Simulation summary

Q: What does HSE06 on r²SCAN geometries give for an In atom (bonded to 5 O; 3.86 Å from the defect) at an O vacancy holding two H (charge 0; as two H on metals; the missing O was bonded to 3 Ga; nearest metals Ga at 1.6 Å, Ga at 2.1 Å, Ga at 2.8 Å, Ga at 2.9 Å and Zn at 3.3 Å) in a-InGaZnO4 (cooling rate 3 K/ps) (remark: such values missed their lab check, which had only other elements; a learned potential made the glass; includes a lasting rearrangement of the glass)?
A: The ¹¹⁵In NQCC (C_Q) is -300 MHz.